DFT results

ωB97M-V//r²SCAN+rVV10 run on non-crystalline SiO₂ with 4.1 surface OH groups per square nanometer, reaction O-H* + Hf(NMe2)4 → O-Hf(NMe2)3* + HNMe2 (Hf(NMe2)4 = tetrakis(dimethylamido)hafnium) at a full inhibitor layer of butyl(dimethylamino)dimethylsilane (bound by SiMe2(nBu)(NMe2) + H* → SiC6H15* + C2H7N; 2.1 per nm²), less one molecule per cell,, 1.45 nm² of surface per supercell (remark: not checked against measurements; one patch of a glass that a learned potential made; the slab has a lower form) finished: reaction energy with the products still adsorbed, referenced to the separated reactants = -2.30 eV, reaction energy from the separated reactants to the separated products = -1.72 eV
optB88-vdW//rev-vdW-DF2 run on MoOI* dissociation to MoO* + I* over the hexagonal MoSi₂(101̄1) surface with Si termination (remark: this method puts whole depositions too far uphill; the surface itself rearranges) finished: reaction energy with each species adsorbed separately = 0.31 eV
RPBE//rev-vdW-DF2 run on reaction Al(Me-amd)(CH3)2* → Al(Me-amd)(CH3)* + CH3* on Ru(10-11), Me-amd: N,N'-dimethylacetamidinate (remark: this method puts whole depositions too far uphill) finished: reaction energy with each species adsorbed separately = -0.97 eV
rev-vdW-DF2 run on elementary step Ir(cyclo[CCHCHCHCH])(CH₂CHCHCH₂)(ads) → Ir(CH₂CHCHCH₂)(ads) + cyclo[CCHCHCHCH](ads) on the Ir(111) surface (remark: this method puts whole depositions too far uphill) finished: reaction energy with each species adsorbed separately = 0.76 eV
rev-vdW-DF2//r²SCAN+rVV10 run on bare Mo(110), reaction SiPh(OMe)3 → SiPh(OMe)2* + OMe* (SiPh(OMe)3 = trimethoxy(phenyl)silane), 1.12 nm² cell (remark: not checked against measurements) finished: reaction energy to the adsorbed products relative to the separated reactants (annealed surface) = -4.56 eV
RPBE//rev-vdW-DF2 run on the reaction H2O* → OH* + H* on Co/Si-terminated CoSi2(110) (remark: not checked against measurements) finished: reaction energy with each species adsorbed separately = -0.56 eV
HSE06-D3(BJ)//r²SCAN+rVV10 run on β-Si₃N₄(0001) surface with OH and NH densities of 6.0 and 6.0 nm⁻², respectively, reaction O-H* + RuCp2 → O-Ru(C5H5)* + CpH (RuCp2 = bis(cyclopentadienyl)ruthenium), 1.50 nm² of surface per supercell (remark: not checked against measurements; the slab has a lower form) finished: reaction energy with the products still adsorbed, referenced to the separated reactants = 0.68 eV, reaction energy from the separated reactants to the separated products = 2.15 eV, energy of desorption of the volatile product = 1.47 eV
RPBE//rev-vdW-DF2 run on the reaction SiF2CH3* → SiFCH3* + F* on Si-terminated PtSi(011) (axes b < a < c) (remark: not checked against measurements) finished: reaction energy with each species adsorbed separately = -0.11 eV
r²SCAN+rVV10//rev-vdW-DF2 run on the reaction CH3CH2CH3* → CH3CH2CH2* + H* on Ni/Si-terminated NiSi(010) (axes b < a < c) (remark: not checked against measurements) finished: reaction energy with each species adsorbed separately = -0.84 eV
rev-vdW-DF2 on r²SCAN+rVV10 geometries run on glassy Ta₂O₅, reaction Ta-O + HF → Ta-F + H-O of one molecule with one Ta-O bond, one bond chosen for a low-lying TS, d(Ta–O) = 2.01 Å, ∠Ta–O–Ta = 100° and 141° from this bond, 5 O on the attacked Ta, 3 Ta on the leaving O (remark: the same calculation in r2SCAN+rVV10 missed its lab check on reaction energies; a learned potential made the glass; the search is unsure in glasses with a metal; the attacked bond doesn't fully break) finished: ΔrE relative to the infinitely separated molecule and glass, negative if exoergic = -0.47 eV
r²SCAN+rVV10//rev-vdW-DF2 run on ScBr₃ + Al → ScBr₂ + AlBr (all species adsorbed on Al/Sc-terminated Al₃Sc(111)) (remark: this method puts whole depositions too far uphill) finished: reaction energy with each species adsorbed separately = 0.77 eV
r²SCAN+rVV10//rev-vdW-DF2 run on hydrogen-transfer step CH₃CH₂OH* + Me-amd* → CH₃CH₂O* + HMe-amd* over Rh(111), HMe-amd: N,N'-dimethylacetamidine, Me-amd: N,N'-dimethylacetamidinate (remark: not checked against measurements; the slab's lower magnetic state isn't used) finished: reaction energy with each species adsorbed separately = -0.27 eV
HSE06-D3(BJ)//r²SCAN+rVV10 run on otherwise clean Si(001)-2×1 with an in-plane strain of −1.5%, reaction H* + H* → H2(g) (recombinative desorption) at neighbouring atoms of two dimers in one row (Si-H and Si-H), slab model with a 2.29 nm² lateral cell (remark: not checked against measurements; a state with two lone dangling bonds may have a lower, spin-polarized form) finished: overall reaction energy, products separated = 1.79 eV, E_rxn, adsorbed final state, no desorption = 1.69 eV, energy required to desorb the gaseous product = 0.11 eV
r²SCAN+rVV10 run on Nb(110) with 7.3×10¹⁴ cm⁻² F adsorbed on the terrace, etch step *NbOF + *F → NbOF2(g) (the Nb is an adatom, and takes F from the terrace), periodic surface cell, 1.23 nm² in area (remark: not checked against measurements) finished: energy of reaction to the adsorbed products, desorption energy not included = 0.55 eV
optB88-vdW//rev-vdW-DF2 run on CH₃CHCH₂* dissociation to CH₃CHCH* + H* at the (110) surface of tungsten (remark: not checked against measurements) finished: reaction energy with each species adsorbed separately = -0.64 eV
rev-vdW-DF2//r²SCAN+rVV10 run on Pt(111) with 0.9×10¹⁴ cm⁻² O adsorbed on the terrace, etch step *Pt + *O → PtO(g) (the Pt is an adatom, and takes O from the terrace), periodic surface cell, 1.07 nm² in area (remark: not checked against measurements; its electronic state is in doubt) finished: energy of reaction forming the adsorbed product, lowest-energy structure found = -0.35 eV
rev-vdW-DF2 run on the reaction TiI2* + H* → TiI* + HI* on N/Ti-terminated TiN(100) (remark: this method puts whole depositions too far uphill) finished: reaction energy with each species adsorbed separately = 2.41 eV
rev-vdW-DF2 run on reaction IrCl3* + Si* → IrCl2* + SiCl* on Si-terminated IrSi(011) (axes b < a < c) (remark: this method puts whole depositions too far uphill; a bond is so stretched that an adsorbate may be little more than its pieces) finished: reaction energy with each species adsorbed separately = -0.76 eV